Calculated properties

With GGA-PBE, we obtain for a (100) slab of MgMnGe [#129] (5.8-Å-thick slab) a γ_surf of 1.28 J/m². With RPBE, we obtain for a (010) slab of TaW [#65] (13.9-Å-thick slab) (remark: doubtful: it includes the strain energy of another functional's geometry) a γ_surf of 2.55 J/m². With SevenNet-0 (machine-learned potential), we obtain for a (010) slab of NbAs2 [#12] (5.1-Å-thick slab) a γ_surf of 1.25 J/m². Calculations on the (010) surface of CdHg2Zn2Te5 [Cm] (6.6 Å film) with PET-OMat-S (machine-learned potential) yield a γ_surf of 0.17 J/m². With PBEsol+U, we obtain for a (100) slab of NaCuO2 [#12] (5.7-Å-thick slab) (remark: doubtful: it includes the strain energy of another functional's geometry) a γ_surf of 0.27 J/m². With revPBE, we obtain for a (0001) slab of Li2AgP [#194] (19.0-Å-thick slab) (remark: doubtful: it includes the strain energy of another functional's geometry) a γ_surf of 0.37 J/m². With SevenNet-0 (machine-learned potential), we obtain for a (010) slab of NbWSi4 [#65] (4.0-Å-thick slab) a γ_surf of 1.47 J/m². With PET-OMat-S (machine-learned potential), we obtain for a (110) slab of C1b MnPtSb (10.9-Å-thick slab) a γ_surf of 0.99 J/m². With GGA-PBE, we obtain for a (010) slab of TaNb2C3 [#71] (6.7-Å-thick slab) a γ_surf of 1.48 J/m². With GGA-PBEsol, we obtain for a (010) slab of InGa3N4 [#8] (6.5-Å-thick slab) a γ_surf of 1.60 J/m². With GGA-PBEsol, we obtain for a (110) slab of chalcopyrite CuGaS2 (3.8-Å-thick slab) a γ_surf of 0.44 J/m². Calculations on a (101) slab of AuTl2 [#140] (6.7-Å-thick slab) with GGA-PBEsol yield a γ_surf of 0.45 J/m².